First-principles data

Pd<sub>8</sub>In in I4/mmm, tetragonal by DFT (PBE) => ΔE<sub>f</sub> -0.21 eV atom⁻¹
PtGa2MoO6 in Cmmm, double counting: following, kelvin: 600 by PBEsol+DMFT at 600 K => minimum of the magnetic-ion character at the VBM and at the CBM (DMFT, 0 if gapless or if the gap is set by a wide band) 0.0 %
Ni<sub>4</sub>SiSe<sub>2</sub> in P2<sub>1</sub>/m, monoclinic by r²SCAN+rVV10 => atomic volume 14.6 A^3/atom
NaLiO in I4/mmm, tetragonal by r²SCANh => theoretical E<sub>g</sub> (direct) 3.16 eV, mass per unit volume 1.71 g cm⁻³, decomposition energy ΔE<sub>d</sub> (compound minus competing phases) 135 meV per atom